Computed values

With r²SCAN, we obtain for Cs2K2Na4Te3Se (Pm) a formation energy referenced to the P21/m phases of CsKNa2Te2 and CsKNa2Se2 of 11.33 meV atom⁻¹.

Calculations on CsKNa2TeSe (Pm) with LAK (remark: doubtful: it includes the strain energy of another functional's geometry) yield a formation energy referenced to the P21/m phases of CsKNa2Te2 and CsKNa2Se2 of 11.73 meV atom⁻¹.